DFT results

[PBEsol+SOC] Fe5Si3 (space group Im-3m): average DOS within approximately ±0.4 eV of the Fermi level = 0.627 states/eV per atom, maximum site-projected spin moment = 2.394 μ_B, maximum on-site orbital magnetic moment (absolute value) = 0.048 μ_B; vs lab value: Fe5Si3 (D8_8 (Mn5Si3 type), P63/mcm): ordered moment = 1.55 μB (for Fe, 0 K, 6g site)
[hybrid DFT (HSE06)] V15Rh (space group Pm-3m, #221), substitutional tungsten on the vanadium site (site 4 of 4), 1 in every 30 substituted (remark: doubtful: the cells may differ in a second way, such as a distortion that only some of them made, so their differences needn't come from the stated change): average DOS within approximately ±0.4 eV of the Fermi level = 0.970 states/eV per atom
[r2SCAN+SOC] Sc5Pd2As (space group Fmmm, #69), neutral palladium-on-scandium antisite defect (11-fold site), simulation box of 32 atoms: average DOS within approximately ±0.4 eV of the Fermi level = 0.807 states/eV per atom
[DFT (r2SCAN)] MgPt4PdSb (space group P4/mmm, #123), neutral platinum vacancy defect, simulation box of 28 atoms: average DOS within approximately ±0.4 eV of the Fermi level = 0.405 states/eV per atom
[SCAN+rVV10] Mg3Y3PdAuCu (space group P3, #143), neutral yttrium vacancy defect, simulation box of 27 atoms (remark: doubtful: the average over energy may be far from the value at the Fermi level itself, and can even change the other way): average DOS within approximately ±0.4 eV of the Fermi level = 0.714 states/eV per atom
[optB88-vdW] 2H-tantalum(IV) sulfide, substitutional chlorine on the sulfur site, 1 in every 16 substituted (remark: doubtful: the cells may differ in a second way, such as a distortion that only some of them made, so their differences needn't come from the stated change): average DOS within approximately ±0.4 eV of the Fermi level = 0.537 states/eV per atom
[DFT (r2SCAN)] BaGa2Si2 (space group Cmcm, #63), neutral gallium vacancy defect, simulation box of 30 atoms: average DOS within approximately ±0.4 eV of the Fermi level = 0.236 states/eV per atom
[r2SCAN+rVV10] VIr3 (space group Pm-3m), Co substituting for Ir, 1 in 24: average DOS within approximately ±0.4 eV of the Fermi level = 0.580 states/eV per atom
[DFT (PBEsol)] Pt2Ni3Cu5 (space group P-6m2, #187), substitutional gold on the nickel site (site 2 of 2), doped with 11.1% gold: average DOS within approximately ±0.4 eV of the Fermi level = 0.905 states/eV per atom
[WC] VPd6In (space group P4/mmm, #123), substitutional molybdenum on the vanadium site, 1 in every 4 substituted: average DOS within approximately ±0.4 eV of the Fermi level = 0.683 states/eV per atom, spin polarization near EF = 35.92 %, cell spin magnetic moment = 2.737 μ_B, maximum site-projected spin moment = 1.026 μ_B
[DFT (r2SCAN)] Hf2V3Fe (space group R-3m, #166): average DOS within approximately ±0.4 eV of the Fermi level = 1.000 states/eV per atom
[DFT (PBEsol)] CuFeCo4Se8 (space group I-4m2, #119), neutral selenium vacancy defect (next to 3 Co and 1 Fe), simulation box of 28 atoms (remark: not the ground state): average DOS within approximately ±0.4 eV of the Fermi level = 0.632 states/eV per atom, spin polarization near EF = -19.23 %, cell spin magnetic moment = 5.88 μ_B, maximum site-projected spin moment = 2.804 μ_B